Calculated properties

Q: What does rev-vdW-DF2 give for Ti_4 on single-layer MoTe2 (lowest-energy isomer identified, without surface reaction) (remark: the same calculation in r2SCAN+rVV10 missed its lab check; rests on an intact structure that is metastable against reacting with the surface)?
A: The Eb = [n E_adatom/slab − E_cluster/slab − (n − 1) E_slab]/n is 1.25 eV, the E_(N−1) + E1 − EN (adsorbed clusters and isolated adatom) is 1.34 eV, the formation energy per atom relative to the bulk metal is 2.12 eV, the Eb/n relative to isolated gas-phase atoms (positive = bound) is 3.27 eV and the fragmentation energy into adsorbed clusters of 2 and 2 atoms is 2.92 eV.

Task: estimate the LAK on r2SCAN geometries result for an In atom (bonded to 6 O at 2.05 to 2.36 Å) in amorphous InGaO_x (In/Ga = 1/2) (sample 8, generated by quenching, no defect introduced) (remark: such values missed their lab check, which had only other elements; a learned potential made the glass).
Answer: C_Q (e²qQ/h) of ¹¹⁵In -345 MHz